Computed values

wurtzite AlN, Zr substituting for Al complexed with Zr substituting for Al (Zr_Al–Zr_Al), charge +1, spin 1/2, about Cs symmetry, nucleus: Al with 4 N at 1.85 to 1.90 Å, 3.25 Å from the atom with the most spin / HSE06 (remark: the isotropic part lacks core polarization) / ²⁷Al Fermi contact coupling A_iso: 10.2 MHz / b(²⁷Al) = (A∥ − A_iso)/2: 0.88 MHz